bcc Mo(110) metal-to-metal contact with an interfacial layer of melt-quenched TaN, ca. 5 Å thick, mean of 3 small samples, listed from the bottom up, close-packed rows parallel by r²SCAN + Landauer transport (remark: this method missed its lab check on sharp joins of pure metals; a learned potential made the glass; the film has reacted with the leads) → resistance–area product (RA) 2.46 fΩ m²
bare TiN(100), reaction Ru(chd)(CO)3 → C9H7O3Ru* + H* (by C-H scission, on the surface's metal atoms; Ru(chd)(CO)3 = tricarbonyl(1,3-cyclohexadiene)ruthenium) at a full inhibitor layer of pyridine (bound by pyridine → C5H4N* + ½ H2; 4.5 per nm²), 1.78 nm² cell by r²SCAN+rVV10 (remark: not checked against measurements; from a constrained structure, not a true saddle; its electronic state is in doubt) → activation barrier from the adsorbed state 3.65 eV
amorphous SiO2 with 4.1 OH/nm², inhibitor layer of phenol (bound by phenol + OH* → C6H5O* + H2O), 1.45 nm² cell by r²SCAN+rVV10 (remark: this method missed its lab check on layers' densities and losses; one patch of a glass that a learned potential made; the slab has a lower form; this layer may not form) → full-layer coverage, until sites run out or further molecules gain over 0.7 eV less than the first 4.1 molecules per nm²
m-hafnium oxide, nickel replacing hafnium, charge 0, spin 1, about C1 symmetry, nucleus: Ni with 6 O at 1.86 to 2.18 Å, part of the defect and with the most spin by DFT-HSE06 (remark: transition-metal guests' couplings missed their lab check; the ground state is unsure; much of the isotropic part may be the PAW potential's error; the orbital term is left out, and may be large) → Fermi contact term for ⁶¹Ni 22.2 MHz
freestanding Hf0.5Zr0.5O2 membrane with (001) faces and 6 cation layers, derived from the polar oIII polymorph (Pca2_1), polar axis c, Hf and Zr in alternate planes, with 1 H2O taken up on each face and 1 × (H⁺ taken off on the positive face and H⁺ added on the negative face) per 26 Å² cell by r²SCAN+rVV10 (remark: not checked against measurements) → expansion (+) or contraction (−) of the 1–2 cation layer spacing relative to bulk (numbering starts at the face the polarization points toward) -4.0 %, expansion (+) or contraction (−) of the 2–3 cation layer spacing relative to bulk (numbering starts at the face the polarization points toward) -0.6 %, expansion (+) or contraction (−) of the 3–4 cation layer spacing relative to bulk (numbering starts at the face the polarization points toward) -0.5 %, expansion (+) or contraction (−) of the 4–5 cation layer spacing relative to bulk (numbering starts at the face the polarization points toward) 0.0 %, expansion (+) or contraction (−) of the 5–6 cation layer spacing relative to bulk (numbering starts at the face the polarization points toward) -0.8 %
monoclinic zirconia, vacancy–carbon complex (V_O–C_O), charge +1, spin 1/2, on the O site with 4 Zr at a mean 2.21 Å and the O site with 3 Zr at a mean 2.09 Å, about C1 symmetry, nucleus: Zr with 6 O at 2.06 to 2.32 Å and 1 C at 2.39 Å, 2.39 Å from the atom with the most spin by r²SCAN on HSE06 geometries (remark: this charge is never the stable one; the isotropic part is numerically unsure by about 3 MHz; the isotropic part lacks core polarization; in a test radical the isotropic part was over 25% off the all-electron value) → a_iso(⁹¹Zr) -14.8 MHz
C (carbon) (#227), under a constant hydrostatic tension of 2 GPa, in tension along [100], other stresses relaxed, stress and strain counted from the hydrostatic state by HSE06 on r²SCAN geometries (remark: on a coarse k-mesh that may miss the band edges) → band gap at the r2SCAN maximum stress 0.91 eV
bare (111)-oriented rhodium surface, surface Rh atom (bonded to 9 Rh, and to N of the adsorbate; 0.1 Å above the adsorbate-free surface's top heavy atom) beside intact adsorbed pyridine, coverage 1.01 per nm² by r²SCAN+rVV10 → smallest bonded Rh–Rh distance 2.67 angstrom, maximum Rh–Rh bond length 2.76 angstrom, substrate–adsorbate bond distance d(Rh–N) 2.09 angstrom
zinc blende Si0.5Ge0.5, hydrogen–hydrogen complex (H_i–H_i), an ordered alloy, charge 0, C2v symmetry, local vibrational mode: the 2nd highest of 4, mainly a rattling of the whole H2 molecule by DFT-r2SCAN → harmonic isotopic wavenumber shift for H → D substitution at both H sites of the defect -196.1 cm^-1, harmonic frequency ratio r = ω(H,H)/ω(D,D) for the doubly deuterated defect 1.390
cyclo[C(CH2CH3)(Si)CHCHCHCH] adsorbate on the Si-terminated (111) surface of NiSi2 by RPBE//rev-vdW-DF2 (remark: the same calculation in rev-vdW-DF2 missed its lab check) → formation energy (gas-phase references: CH4, SiH4, H2) 8.60 eV
otherwise H-covered Si(001)-2×1, band of the symmetric C-H stretch of CH3 bonded to Si (one mode per cell) at the reacting site after the step SiH3CH3(g) → SiH2CH3* + H* (at the two atoms of one dimer (bare Ge and bare Ge)), 2.4 nm² cell by DFT-PBEsol (remark: the product may have lower forms) → mean bond distance of the stretching bonds 1.103 angstrom
clean anatase TiO2(101) surface, ordered monolayer of the amine C6H7N (R-NH2 → RNH2*, R = phenyl), 3.45 molecules per nm², 2 per cell by BEEF-vdW on rev-vdW-DF2 geometries (remark: not checked against measurements) → per-molecule reaction energy ΔE_r (from the uncoated surface and gaseous reactant, ΔE_r < 0 favorable) -1.03 eV
a proton bound to O at the 180° domain wall on (11-20) in R3c LiNbO3, the Y wall, charge +1, defect at (0.25, 0.625, 0.875) of the non-polar parent's rhombohedral cell, one defect per 82 Å² of wall by HSE06 on r²SCAN+rVV10 geometries (remark: not checked against measurements; the defect changes its form as the wall passes; uncorrected for its images' field, which can attract the wall) → energy barrier for the domain wall to step through the defect in the easier direction 0.114 eV, E_a for the wall step through the defect, harder direction 0.163 eV, maximum cumulative energy rise as the domain wall passes the defect, easier direction 0.598 eV, ΔE_barrier for the DW to pass the defect, overall, harder direction 0.632 eV
amorphous Si3N4 with surface densities of 4.3 NH2 and 4.3 NH per nm², Mo(CO)6 adsorbed on a full inhibitor layer of butanal (bound by butanal → C4H8O*; 0.9 per nm²), 1.16 nm² cell, gas at 10 Pa by transition-state theory on HSE06-D3(BJ)//r²SCAN+rVV10 (remark: not checked against measurements; one patch of a glass that a learned potential made; the slab has a lower form; with estimated vibrations) → log10(θ) at adsorption-desorption equilibrium for the intact molecule, 250 °C, reactions ignored -6.7
hydroxylated α-Al2O3(0001), with 15.3 bridging OH per nm², ordered monolayer of the silanetriol C12H28O3Si (O-H* + R-Si(OH)3 → O-Si(OH)2R* + H2O, R = dodecyl), 3.41 molecules per nm², 2 per cell by r²SCAN+rVV10 on rev-vdW-DF2 geometries (remark: not checked against measurements; the silanes aren't cross-linked) → per-molecule reaction energy ΔE_r (from the uncoated surface and gaseous reactant, ΔE_r < 0 favorable) -1.38 eV
gas-phase ion-pair formation e⁻ + Mg(NH2)(OiPr) → Mg(NH2)⁻ + OiPr⁺ (rearranged) + e⁻ by r²SCAN-D4//ωB97X-D3(BJ) (remark: not checked against measurements) → E_th (thermochemical, 0 K) 8.66 eV
amorphous In-Zn oxide (In:Zn = 1:3), O atom (bonded to 4 Zn; 2.55 Å from the defect) at interstitial H (charge -1; as H on metal; nearest metals Zn at 1.7 Å, Zn at 1.7 Å, Zn at 2.6 Å, Zn at 2.6 Å and Zn at 2.7 Å) by DFT-r2SCAN (remark: not checked against measurements; a learned potential made the glass; usually not the lowest form at this charge; without the cell's charged background, about 0.2 eV higher per unit of positive charge; with the core hole its sign may differ) → ΔE_B(O 1s, initial state) with respect to the pristine-film O average -0.45 eV, O 1s BE shift (initial state only, same atom, defective minus pristine) -0.17 eV
α-In2Se3-type In2S3 bilayer with AcBbA BcCaB stacking and the fourfold-coordinated cations of both layers next to the interface, sites lettered from the bottom, anions in capitals, doped by two symmetric gates, carriers at 300 K, atoms held fixed by DFT (LDA) (remark: not checked against measurements; rough if the carriers fill a light pocket) → Fermi level (VBM set to zero) when doped with 3×10¹³ holes per square centimetre 39 meV, Fermi level (VBM set to zero) when doped with 1×10¹³ holes per square centimetre 68 meV, Fermi level (VBM set to zero) when doped with 0.3×10¹³ holes per square centimetre 99 meV, μ − E_CBM at an areal electron density of 0.3×10¹³ cm⁻² 34 meV, μ − E_CBM at an areal electron density of 1×10¹³ cm⁻² 104 meV, μ − E_CBM at an areal electron density of 3×10¹³ cm⁻² 310 meV
bare CoSi2(111), ending in a Si-Co-Si trilayer, reaction Hf(NMe2)4 → C8H23HfN4* + H* (by C-H scission; Hf(NMe2)4 = tetrakis(dimethylamido)hafnium), 1.10 nm² cell by r²SCAN+rVV10 → partial charge of the reacting C atom at the transition state from Bader analysis 0.03 e, partial charge of the reacting H atom at the transition state from Bader analysis -0.07 e
LiPd (#187) by PBEsol + Boltzmann transport (remark: the same calculation in r2SCAN missed its lab check) → a-axis phonon-limited resistivity at 295 K 2.71 micro-ohm cm, c-axis phonon-limited resistivity at 295 K 9.39 micro-ohm cm, phonon-limited electrical resistivity at 295 K, averaged over directions 3.56 micro-ohm cm
scission of chemisorbed Mo(C6H6) into adsorbed Mo and adsorbed C6H6 on tetragonal MoSi2(112) terminated by Si by optB88-vdW//rev-vdW-DF2 (remark: the same calculation in rev-vdW-DF2 missed its lab check; only an estimate, as no saddle converged) → forward barrier E_a,fwd, referenced to the adsorbed reactant 1.90 eV
fragmentation of gaseous SnCl2(OH)2 into SnCl2(OH) and OH⁻ upon electron capture by r²SCAN-D4//ωB97X-D3(BJ) (remark: not checked against measurements) → E_th (thermochemical, 0 K) 1.86 eV
amorphous In-Ga-Zn-O (In:Ga:Zn = 1:2:1), O atom (bonded to 3 Ga; 3.09 Å from the defect) at an O vacancy holding one H (charge +1; as H on metal; the missing O was bonded to 1 In, 2 Ga and 1 Zn; nearest metals Ga at 1.8 Å, In at 2.0 Å, Ga at 2.5 Å, Zn at 2.6 Å and Ga at 3.7 Å) by LAK on r²SCAN geometries (remark: such values missed their lab check; a learned potential made the glass) → ¹⁷O quadrupole coupling C_Q (eQV_zz/h) 5.02 MHz
the gas-phase ion-pair formation e⁻ + SnH3Br → SnH2Br⁺ + H⁻ + e⁻ by CCSD(T)//ωB97X-D3(BJ) (remark: not checked against measurements) → E_th (thermochemical, 0 K) 10.15 eV